First-principles data

When F at a vacancy trap on the Nb sublattice of NbB2 (space group No. 191) is calculated with RPBE on rescaled r²SCAN geometries (remark: not checked against measurements; the real crystal is probably full of vacancies, unlike this ideal one), the log10 of the vacancy concentration per host atom required to trap 50% of the F at 100 °C is -46.4, the log10 of the vacancy concentration per host atom required to trap 50% of the F at 400 °C is -26.1 and the log10 of the vacancy concentration per host atom required to trap 50% of the F at 800 °C is -16.7.